First-principles data

Al3Nb (I4/mmm, tetragonal), D0₂₂ type, tensile loading along [001] superimposed on 2 GPa hydrostatic tension held fixed, remaining stresses relaxed, stress and strain referred to the hydrostatically stretched state / RPBE (remark: not checked against measurements; in r2SCAN an instability sets in before the peak) / ideal tensile strength σ_ideal at the first Cauchy stress maximum 26.0 GPa / critical engineering strain εc at peak tensile stress 22.5 %
NZr (Fm-3m, cubic), tensile loading in the [221] direction, uniaxial stress state / RPBE (remark: the same calculation in r2SCAN missed its lab check) / ideal tensile strength σ_ideal at the first Cauchy stress maximum 43.6 GPa
W (Im-3m, cubic), ordered alloy with Hf on 1 of 16 W sites, neutral W15Hf supercell, space group Pm-3m, uniaxial tension along [100], transverse stresses relaxed / RPBE (remark: not checked against measurements; earlier instabilities weren't tested) / ideal tensile strength σ_ideal at the first Cauchy stress maximum 26.7 GPa / critical engineering strain εc at peak tensile stress 15 % / change in ideal tensile strength relative to the pure host -2.5 %